Computed values

When interstitial Fe diffusion in zinc-blende BN (charge state 0, unpaired electrons: 2) is calculated with RPA+ on HSE06's orbitals (remark: this method missed its lab check), the 3D migration barrier is 1.03 eV.
We ran RPA+ on r2SCAN's orbitals on interstitial Ge diffusion in tetragonal TiSrO3 (charge state +4) (remark: this method missed its lab check) and found that its 3D migration barrier is 0.83 eV.